fcc Cu Σ5(210)[001] symmetric tilt grain boundary with substitutional Se, 0 K tensile test normal to the grain boundary with no lateral cell relaxation, one Se atom for every 0.14 nm² of boundary, 30-site bicrystal model measuring 3.6 Å in its narrowest direction with a boundary every 12 Å / r²SCAN (remark: a rearranged structure's, as it gave way in part first, so it may depend much on the loading steps) / mean lateral stress (at the highest normal stress, tension positive): 8.8 GPa / shear stress on the boundary plane (at the highest normal stress): 0.0 GPa
the (11-22)[1-100] symmetric tilt grain boundary in hcp Ru, pulled along its normal at 0 K with the lateral lattice held, 44-site bicrystal 4.7 Å across at its narrowest with boundaries 13 Å apart, 450 eV cutoff / r²SCAN (remark: a rearranged structure's, as it gave way in part first, so it may depend much on the loading steps) / mean lateral stress (at the highest normal stress, tension positive): 24.9 GPa / shear stress on the boundary plane (at the highest normal stress): 0.0 GPa